Simulation summary

According to one-shot HSE06 on r²SCAN+rVV10 orbitals and geometries, the 8-cation-layer free-standing (110) slab of α-PbO2-structured GeO2 (Pbcn) (indexed on a 4.3 × 5.3 × 4.8 Å cell, bare) (remark: this method missed its lab check; the k-mesh can miss a band edge) has an ionization energy from the bulk VBM averaged over both surfaces of 9.15 eV.